{"formula": "(100) D023 titanium trialuminide surface", "case": "5.8 Å film", "xc": "PBE", "near-Fermi-level density of states (DOS, window half-width ≈ 0.2 eV) [states/eV per atom]": 0.693}
{"formula": "(001) β-manganese monoboride surface", "case": "4.1 Å film", "xc": "LDA", "remark": "doubtful", "near-Fermi-level density of states (DOS, window half-width ≈ 0.2 eV) [states/eV per atom]": 0.551, "spin polarisation near the Fermi level [%]": 44.26, "largest local magnetic moment (spin contribution) [Bohr magnetons]": 2.482}
{"formula": "monoclinic ordered Zr0.5Ti0.5Se2", "sg": "No. 10", "xc": "PBE+SOC", "near-Fermi-level density of states (DOS, window half-width ≈ 0.2 eV) [states/eV per atom]": 0.216}
{"formula": "monoclinic ordered Zr0.2Ti0.8N", "sg": "No. 12", "xc": "r²SCAN", "near-Fermi-level density of states (DOS, window half-width ≈ 0.2 eV) [states/eV per atom]": 0.398}
{"formula": "(10-11) rhombohedral Ni2Fe3 surface", "sg": "No. 166", "case": "9.9 Å film", "xc": "PBEsol", "near-Fermi-level density of states (DOS, window half-width ≈ 0.2 eV) [states/eV per atom]": 1.206, "spin polarisation near the Fermi level [%]": -73.28, "largest local magnetic moment (spin contribution) [Bohr magnetons]": 2.822}
{"formula": "(101) tetragonal iron monoxide surface", "sg": "No. 131", "case": "9.7 Å film", "xc": "revPBE", "remark": "not the ground state", "near-Fermi-level density of states (DOS, window half-width ≈ 0.2 eV) [states/eV per atom]": 0.725, "spin polarisation near the Fermi level [%]": -79.74, "largest local magnetic moment (spin contribution) [Bohr magnetons]": 3.070}
{"formula": "Li", "case": "(110) film, about 11 Å thick, with Sc for the outermost Li", "xc": "r²SCAN", "near-Fermi-level density of states (DOS, window half-width ≈ 0.2 eV) [states/eV per atom]": 1.050}
{"formula": "(010) orthorhombic NiPtGe surface", "sg": "No. 59", "case": "11.0 Å film", "xc": "PBEsol", "near-Fermi-level density of states (DOS, window half-width ≈ 0.2 eV) [states/eV per atom]": 0.605}
{"formula": "(010) orthorhombic Sn3Ge2Pb surface", "sg": "No. 44", "case": "6.7 Å film", "xc": "PBEsol", "near-Fermi-level density of states (DOS, window half-width ≈ 0.2 eV) [states/eV per atom]": 0.341}
{"formula": "orthorhombic V2NbSi6", "sg": "No. 21", "xc": "PBE", "near-Fermi-level density of states (DOS, window half-width ≈ 0.2 eV) [states/eV per atom]": 0.518}
{"formula": "MoTaN2", "case": "thin film exposing the (10-10) face, about 8 Å thick, with As for the outermost N", "xc": "PBE", "near-Fermi-level density of states (DOS, window half-width ≈ 0.2 eV) [states/eV per atom]": 0.582}
{"formula": "(100) orthorhombic NiPdGe2 surface", "sg": "No. 31", "case": "8.8 Å film", "xc": "PBE", "near-Fermi-level density of states (DOS, window half-width ≈ 0.2 eV) [states/eV per atom]": 0.487}
{"formula": "(0001) hcp scandium surface", "case": "20.3 Å film", "xc": "PBEsol", "near-Fermi-level density of states (DOS, window half-width ≈ 0.2 eV) [states/eV per atom]": 2.272}
{"formula": "(100) orthorhombic titanium monosilicide surface", "sg": "No. 65", "case": "7.2 Å film", "xc": "rVV10", "near-Fermi-level density of states (DOS, window half-width ≈ 0.2 eV) [states/eV per atom]": 0.717}
{"formula": "rhombohedral NbHfCN", "sg": "No. 160", "xc": "PBE", "near-Fermi-level density of states (DOS, window half-width ≈ 0.2 eV) [states/eV per atom]": 0.338, "⟨v_F⟩ [10⁵ m/s]": 6.561}
{"formula": "(110) orthorhombic Co3La2 surface", "sg": "No. 64", "case": "4.3 Å film", "xc": "PBEsol", "near-Fermi-level density of states (DOS, window half-width ≈ 0.2 eV) [states/eV per atom]": 0.877, "spin polarisation near the Fermi level [%]": 7.09, "largest local magnetic moment (spin contribution) [Bohr magnetons]": 1.578}
{"formula": "(100) monoclinic CoMo2S4 surface", "sg": "No. 12", "case": "5.5 Å film", "xc": "PBEsol", "near-Fermi-level density of states (DOS, window half-width ≈ 0.2 eV) [states/eV per atom]": 0.931}
{"formula": "(001) cubic elemental tantalum surface", "sg": "No. 229", "case": "16.4 Å film", "xc": "PBE", "near-Fermi-level density of states (DOS, window half-width ≈ 0.2 eV) [states/eV per atom]": 1.119}
{"formula": "(11-20) trigonal ordered Ga0.25Al0.75As surface", "sg": "No. 164", "case": "3.7 Å film", "xc": "PBE", "near-Fermi-level density of states (DOS, window half-width ≈ 0.2 eV) [states/eV per atom]": 0.305}
{"formula": "(11-20) trigonal MoSiC2 surface", "sg": "No. 156", "case": "7.7 Å film", "xc": "r²SCAN", "near-Fermi-level density of states (DOS, window half-width ≈ 0.2 eV) [states/eV per atom]": 0.454}
{"formula": "(110) tetragonal Ru2VTa surface", "sg": "No. 123", "case": "6.2 Å film", "xc": "PBEsol", "near-Fermi-level density of states (DOS, window half-width ≈ 0.2 eV) [states/eV per atom]": 1.028}
{"formula": "Mg3Au", "case": "(0001) film, about 8 Å thick", "xc": "PBEsol", "near-Fermi-level density of states (DOS, window half-width ≈ 0.2 eV) [states/eV per atom]": 0.380}
{"formula": "Ta6C5Si", "case": "thin film exposing the (100) face, about 10 Å thick ({110} on the underlying cubic axes), with Mo for the outermost Ta", "xc": "PBEsol", "near-Fermi-level density of states (DOS, window half-width ≈ 0.2 eV) [states/eV per atom]": 0.377}
{"formula": "(101) tetragonal NiCoSi4 surface", "sg": "No. 123", "case": "9.2 Å film", "xc": "PBE", "near-Fermi-level density of states (DOS, window half-width ≈ 0.2 eV) [states/eV per atom]": 0.226}